| formula | space group | system | functional | remark | result |
|---|---|---|---|---|---|
| ordered Ge₀.₅Si₀.₅O₂ | Cm | B_Ge center, 16.7% B-doped | DFT-PBEsol | - | net spin moment of the cell 1 μB; largest spin moment on one atom 0.234 μB |
| Al₄Cu₂Co | C2/m | (1 0 0) surface plane, 12.5-Å-thick slab | hybrid DFT (HSE06) | doubtful: it includes the strain energy of another functional's geometry | surface energy 1.04 J/m2 |
| Cd₃SSe₂ | P3m1 | In_Cd center (site 3 of 6), substituted fraction x = 1/18 | optB86b-vdW | doubtful: it includes the strain energy of another functional's geometry | substitution energy 0.69 eV |
| PtRh | P4/nmm | (1 1 0) surface plane, 7.7-Å-thick slab | hybrid DFT (HSE06) | - | density of states within about 0.2 eV of the Fermi level 0.839 states/eV per atom |